Calculated properties

1. amorphous In-Ga-Zn-O (In:Ga:Zn = 1:1:2), H atom (neighbours Zn at 1.69 Å (which has 3 O), Zn at 1.75 Å (4 O); nearest O at 2.57 and 2.82 Å) at an O vacancy holding one H (charge 0; as H on metal; the missing O was bonded to 1 In and 2 Zn; nearest metals In at 1.6 Å, Zn at 2.2 Å, Zn at 2.4 Å, Zn at 3.1 Å and Ga at 3.4 Å): r2SCAN (remark: a learned potential made the glass; it may ionize in a larger cell; this form is never the stable one in HSE06) integrated s spin density within the atom's PAW sphere 0.004 electrons
2. t-phase (P42/nmc) ZrO2 with Sn dopants on 6.25% of cation sites and non-charge-compensating vacancies on 3.12% of O sites, stress-free, one quasi-random Zr30Sn2O62 cell: HSE06 on r2SCAN+rVV10 geometries (remark: not checked against measurements) HOMO energy relative to the polar Pca2_1 phase, anion-aligned 0.15 eV, conduction band minimum relative to that of the polar Pca21 phase (aligned at the anions) 0.52 eV